Calculated properties

pyrochlore La2Hf2O7 [Fd-3m] was studied in GGA-PBEsol (remark: doubtful), where its mh* (harmonic average over directions) equals 0.745 m_e.
Within GGA-PBE, ZrHfSrBaO6 [No. 10] is found to have a mh* (harmonic average over directions) of 1.280 m_e.
Al3GaSb2As2 [No. 38] was studied in revPBE, where its mh* (harmonic average over directions) equals 0.144 m_e.
TiWO5 [Pmn21] was studied in revPBE, where its mh* (harmonic average over directions) equals 2.397 m_e.
Within r²SCAN, SnZrHf6O16 [No. 38] is found to have a mh* (harmonic average over directions) of 1.491 m_e.
HfZn2GeO6 [No. 146] was studied in mBJ, where its mh* (harmonic average over directions) equals 3.506 m_e.
Within GGA-PBE, Al4GaInN6 [No. 6] (remark: doubtful) is found to have a mh* (harmonic average over directions) of 0.713 m_e.
Within r²SCAN+rVV10, GeBi2S2Te2 [No. 160] (remark: doubtful) is found to have a mh* (harmonic average over directions) of 0.706 m_e.
ordered CdTe0.5S0.5 [No. 115] was studied in RPBE+D3, where its mh* (harmonic average over directions) equals 0.206 m_e and its formation energy referenced to the F-43m phases of CdTe and CdS equals 34.40 meV per atom.
Within PBE+D3(BJ), Ga8Te3Se3S2 [Pm] is found to have a mh* (harmonic average over directions) of 0.207 m_e.
Mo2S2SeTe [No. 8] was studied in PBE+D3(BJ), where its mh* (harmonic average over directions) equals 0.843 m_e.
Within r²SCAN, GaMg2AgSe4 [No. 31] is found to have a mh* (harmonic average over directions) of 0.641 m_e.
An ultrathin sheet of 3R-WS2 (2-layer) was studied in revTPSS, where its mh* (harmonic average over directions) equals 0.964 m_e.
Within GGA-PBE, MoCaO4 [No. 141] (remark: doubtful) is found to have a mh* (harmonic average over directions) of 8.269 m_e.
An ultrathin sheet of MnCdCl4 was studied in GGA-PBEsol (remark: doubtful), where its mh* (harmonic average over directions) equals 1.364 m_e.
Within LDA, an ultrathin sheet of ordered GeS0.5Se0.5 [No. 11] (2-layer) (remark: doubtful) is found to have a mh* (harmonic average over directions) of 0.309 m_e.
Ti2AgNaRb2O6 [No. 5] was studied in r²SCAN (remark: doubtful), where its mh* (harmonic average over directions) equals 4.295 m_e.
Bi3SbTe6 [Pm] was studied in r²SCAN+D3(BJ), where its mh* (harmonic average over directions) equals 0.155 m_e.
Within LDA, Al3In3SbP5 [No. 8] is found to have a mh* (harmonic average over directions) of 0.251 m_e and a formation energy referenced to the R3m phases of InAlSb2 and InAlP2 of 10.09 meV per atom.
Mg5PbTeSSe4 [No. 8] was studied in GGA-PBEsol, where its mh* (harmonic average over directions) equals 0.953 m_e.
Within r²SCAN, Ga4AlSb3As2 [Imm2] is found to have a mh* (harmonic average over directions) of 0.092 m_e and a formation energy referenced to the Imm2 phases of Ga4AlSb5 and Ga4AlAs5 of 21.79 meV per atom.
TaScO4 [No. 109] was studied in GGA-PBE, where its mh* (harmonic average over directions) equals 2.054 m_e.
Within r²SCAN, SnSiO4 [Pc] is found to have a mh* (harmonic average over directions) of 3.341 m_e.
Within PBEsol+D3(BJ), ordered CdS0.5Se0.5 [No. 156] is found to have a mh* (harmonic average over directions) of 0.203 m_e.